Calculated properties

| formula | case | theory | conduction band minimum below the vacuum level [eV] |
|---|---|---|---|
| BSe | isolated sheet, bilayer, one layer rotated by 180°, Se at the hollow site | MS-B86bl | 2.75 |